[MACE-MPA-0 (machine-learned potential)] ZrVSe4 (Pc): formation enthalpy = -0.82 eV atom⁻¹
[PBEsol] rhombohedral ordered Ge0.5Si0.5C (R3m, rhombohedral), V_Ge (q = 0), 28 atoms/cell (remark: doubtful: the moment doesn't fit the electron count, so bands are partly filled on this k-mesh): net spin magnetic moment per cell = 1.764 μB, max. atomic spin moment ms = 0.171 μB